Formula  System  Method  Remark  Result
freestanding (101)-oriented tetragonal ZrO2 (P42/nmc) thin film with a thickness of 2 cation layers  indices based on a 3.6 × 3.6 × 5.2 Å unit cell, bare surfaces  r2SCAN+rVV10  not checked against measurements; the k-mesh can miss a band edge  mean ionization potential (IP) of the top and bottom surfaces 7.15 eV; average electron affinity (EA) of the top and bottom surfaces 2.80 eV; calculated E_g (counting any surface states) 4.34 eV
slab model of the cubic HfO2 (111) surface (Fm-3m, free-standing, 5 cation layers)  at +1.5% biaxial strain, bare, held to its symmetry  one-shot HSE06 on r2SCAN+rVV10 orbitals and geometries  this method missed its lab check; keeps its phase only while its symmetry is held; the k-mesh can miss a band edge  ionization energy from the bulk VBM averaged over both surfaces 7.76 eV
unsupported 8-cation-layer (101) slab cleaved from ferroelectric o-Hf0.5Zr0.5O2 (Pca21)  spontaneous polarization along c, Hf/Zr/Hf/Zr plane sequence, 1 H2O/37 Å² adsorbed on each face, 1 H⁺/37 Å² shifted from the + face to the − face  HSE06 on r2SCAN+rVV10 geometries  not checked against measurements; sensitive to the arrangement of H; the k-mesh can miss a band edge  ionization potential of the positively poled surface 6.95 eV; VBM depth below the vacuum level of the negative polar face 7.21 eV; electron affinity of the positive polar surface 1.47 eV; E_ea (negatively polarised face) 1.73 eV; calculated E_g (counting any surface states) 5.48 eV